[DFT-LDA] RuInS4 in P21/c: calculated electronic band gap = 0.00 eV
[PET-OMat-S+D3(BJ) (machine-learned potential)] CH7P7O4 in Pc, at 3 GPa: V/N = 12.0 Å3/atom
[PBEsol+SOC] rhombohedral Au6Al in R-3: calculated electronic band gap = 0.00 eV
[optB88-vdW] cubic Cs2KRhF6 in Fm-3m: electron effective mass = 2.21 m_0
[DFT (r2SCAN)] tetragonal YRh2GaSi in P4/nmm: K0 = 156 GPa
[vdW-DF2] Ti2V4Pd3 in Fmm2: density of states within about 0.2 eV of the Fermi energy = 1.554 states/eV per atom
[DFT-LDA] Ba3ZnO4 in Amm2: calculated minimum direct band gap = 1.665 eV
[DFT (r2SCAN)] orthorhombic Ti2MoAl3 in Cmmm: density of states within about 0.2 eV of the Fermi energy = 0.662 states/eV per atom
[DFT (r2SCAN)] rhombohedral In6C3N2 in R-3m: D_calc = 6.844 g/cm³, mean nearest-neighbor separation = 2.174 Å, a = 3.674 Å, c lattice constant = 46.88 Å, average In-site bond length (first coordination sphere) = 2.194 Å
[DFT (r2SCAN)] CuAl2-type Cr2B, +2% biaxial strain in the (001) plane: strain along the (001) plane normal = -1.515 %
[hybrid DFT (HSE06)] rhombohedral MgHg2Zn2Se5 in R3m: calculated minimum direct band gap = 0.875 eV
[DFT (r2SCAN)] tetragonal Ag3InAl2Se6 in I-4, at 4 GPa: a = 5.947 Å, c lattice constant = 32.79 Å, D_calc = 5.534 g/cm³, mean nearest-neighbor separation = 2.434 Å, minimum distance from In to its nearest neighbors = 2.558 Å, longest In bond length in the first coordination shell = 2.559 Å